Computed values

With r2SCAN-L, we obtain for PbSnHgSe₃ (Imm2, #44) a density of states within about 0.2 eV of the Fermi energy of 0.193 states/eV per atom.
Calculations on YCr₂Si₂ (I4/mmm, #139) ((001) biaxial strain, ε = -1%) with TM yield a density of states within about 0.2 eV of the Fermi energy of 0.433 states/eV per atom, a largest on-site spin moment of 2.168 Bohr magnetons, a strain energy of 2.274 meV atom⁻¹ and a direction-averaged in-plane stress σip (positive for tension) of -2.406 GPa.
Calculations on silicon ditelluride (I4/mcm, #140) (under an applied pressure of 1.5 GPa) with SCAN yield a density of states within about 0.2 eV of the Fermi energy of 0.344 states/eV per atom.
Calculations on Ti₅W₄ (P3̄m1, #164) with PBEsol yield a density of states within about 0.2 eV of the Fermi energy of 1.406 states/eV per atom.
Calculations on Mg2Pt2Ga3 (C2/m) with PBEsol yield a density of states within about 0.2 eV of the Fermi energy of 0.257 states/eV per atom.
Calculations on Mn4PAs3 (Pm) (+1.2% uniaxial strain along [001]) with r2SCAN yield a density of states within about 0.2 eV of the Fermi energy of 0.521 states/eV per atom, a spin polarisation in the vicinity of the Fermi level of -10.11 % and a largest on-site spin moment of 2.333 Bohr magnetons.
Calculations on AuPd₄ (I4/mmm, #139) with vdW-DF3-opt2 yield a density of states within about 0.2 eV of the Fermi energy of 1.687 states/eV per atom.
With LDA, we obtain for HfNbSnS₆ (Cm, #8) a density of states within about 0.2 eV of the Fermi energy of 0.287 states/eV per atom.
With r2SCAN, we obtain for Nb₅Se₄ (I4/m, #87) (under biaxial strain of +3% in the (110) plane, other dimensions fixed) a density of states within about 0.2 eV of the Fermi energy of 0.540 states/eV per atom, a strain energy of 27.98 meV atom⁻¹ and a direction-averaged in-plane stress σip (positive for tension) of 7.086 GPa.
Calculations on RuPt₂Ni₂Ga₅ (P4mm, #99) (under an applied pressure of 4 GPa) with HSE06 yield a density of states within about 0.2 eV of the Fermi energy of 0.244 states/eV per atom.
With HSE06, we obtain for SrAu₄As₄ (I4/m, #87) a density of states within about 0.2 eV of the Fermi energy of 0.186 states/eV per atom.
With r2SCAN, we obtain for Y₂TeS (R3̄m, #166) a density of states within about 0.2 eV of the Fermi energy of 0.332 states/eV per atom, a Fermi-surface average of vF of 3.777 10⁵ m/s, a GH of 39.89 GPa, a Young's modulus E in the Hill approximation of 102.2 GPa, an energy per atom referenced to the P63/mmc structure of 35.50 meV atom⁻¹ and a Poisson's ratio νH in the Hill approximation of 0.282.
Calculations on La4NbAs2Te (P2/m) (on the lattice of La4SbAs2Te) with HSE06 (remark: doubtful: the run may have ended in a false, metastable or unconverged electronic or spin state) yield a density of states within about 0.2 eV of the Fermi energy of 0.599 states/eV per atom, a GH of 21.92 GPa and a Young's modulus E in the Hill approximation of 57.42 GPa.
With r2SCAN+rVV10, we obtain for Re₂Ag (Fmmm, #69) a density of states within about 0.2 eV of the Fermi energy of 0.587 states/eV per atom and a Fermi-surface average of vF of 6.928 10⁵ m/s.
Calculations on Ti₄CoPt (P4/mmm, #123) with MS0 yield a density of states within about 0.2 eV of the Fermi energy of 0.606 states/eV per atom, a spin polarisation in the vicinity of the Fermi level of 0.21 % and a largest on-site spin moment of 1.335 Bohr magnetons.
With AM05, we obtain for CaCu₄In (F4̄3m, #216) (under an applied pressure of 6 GPa) a density of states within about 0.2 eV of the Fermi energy of 0.464 states/eV per atom.